| Compound | System | Method | Remark | K_VRH [GPa] | Hill shear modulus, G_H [GPa] |
|---|---|---|---|---|---|
| monoclinic (P21/c) Hf0.5Zr0.5O2 with Sc on 9.38% of the cation sites and P on 9.38% of the cation sites | stress-free, one quasi-random Hf13Zr13Sc3P3O64 cell | r2SCAN+rVV10 | not checked against measurements | 174 | 77 |
| polar orthorhombic (Pca21) Hf0.5Zr0.5O2 with Al on 6.25% of the cation sites and H on 3.12% of the anion sites | relaxed lattice parameters and positions (zero stress), one Hf15Zr15Al2O62H2 SQS, no configurational averaging | r2SCAN meta-GGA | not checked against measurements | 202 | 99 |